PBE+D3(BJ) predicts that PbSnI6 (R3) has a volume per atom of 40.8 Å³ per atom.